{"formula": "TiSiO4", "sg": "Cmmm", "xc": "rigid-ion Morse (force field)", "lowest ω_opt(Γ) (< 0 if imaginary) [cm^-1]": 38.73}
{"formula": "(110) beta-Ga2O3 surface", "case": "slab thickness = 6.0 Å", "xc": "HSE06@PBE", "IP [eV]": 8.6}
{"formula": "wurtzite GaSb", "sg": "P63mc", "case": "(10-10) surface, 7.5 Å film", "xc": "PET-MAD-S 1.6 (machine-learned potential)", "specific surface energy [J m-2]": 0.5}
{"formula": "Hf2NbTi5Si8", "sg": "Pmm2", "case": "Na substituting for Hf (site 1 of 2), 1 in 4", "xc": "DFT (LDA)", "remark": "doubtful: it includes the strain energy of another functional's geometry", "substitutional energy [eV]": 2.3}
{"formula": "NaHS", "sg": "P2_1/m", "case": "Va_H (q = 0), simulation box of 36 atoms", "xc": "DFT-PBEsol", "net spin magnetization integrated over the cell [μ_B]": 0.997, "largest local spin magnetic moment μ_spin [μ_B]": 0.405}
{"formula": "InBi", "sg": "P4/nmm", "case": "(100) surface, 9.8 Å film", "xc": "DFT-PBEsol", "remark": "doubtful", "N(E) within ~0.2 eV of E_F [states/eV per atom]": 0.397}
{"formula": "PdZrWS6", "sg": "Cm", "case": "2D form, 2-layer", "xc": "r2SCAN+rVV10", "remark": "doubtful", "vacuum work function [eV]": 6.0}
{"formula": "(100) ZrPtSi2 surface", "sg": "Pmn2_1", "case": "slab thickness = 6.1 Å", "xc": "rev-vdW-DF2", "theoretical band gap E_g [eV]": 0.0}
{"formula": "(110) SnSiGe2 surface", "sg": "I-42d", "case": "hydrogen-terminated film, 4.2 Å thick", "xc": "GLLB-SC", "theoretical band gap E_g [eV]": 2.8}
{"formula": "Hg2ZnTe3", "sg": "P1", "case": "Va_Zn (q = 0) (site 2 of 2), supercell size: 24 atoms, reference: pure elements", "xc": "PET-OMAD-S (machine-learned potential)", "formation energy [eV]": 1.9}
{"formula": "γ-CuI", "sg": "F-43m", "case": "(110) surface, 14.8 Å film", "xc": "DFT-r2SCAN", "E_vac − E_CBM [eV]": 2.9, "experiment": "CuI (F-43m): electron affinity 3 eV"}
{"formula": "Ga5AlAs6", "sg": "P3m1", "case": "In_Ga (site 3 of 5), 1 out of 20", "xc": "DFT-PBEsol", "theoretical largest eigenvalue gap in the neighborhood of the Fermi level [eV]": 0.445, "theoretical HOMO-LUMO energy gap ΔE_HL [eV]": 0.445}
{"formula": "In2AlN3", "sg": "Cmc21", "case": "(100) surface, 5.1 Å film", "xc": "DFT-PBE", "specific surface energy [J m-2]": 1.5}
{"formula": "α-Sr2VO4", "sg": "I4/mmm", "case": "(001) surface, 12.6 Å film", "xc": "DFT-PBEsol", "net spin moment [μB/atom]": 0.1}
{"formula": "(10-10) AgCu2 surface", "sg": "P-3m1", "case": "slab thickness = 9.3 Å", "xc": "DFT-PBEsol", "specific surface energy [J m-2]": 1.3}
{"formula": "beta-MoGe2", "sg": "I4/mmm", "case": "Pb substituting for Mo, under +1% of biaxial strain in the (001) plane, 1 in 9", "xc": "DFT-PBEsol", "N(E) within ~0.4 eV of E_F [states/eV per atom]": 0.326}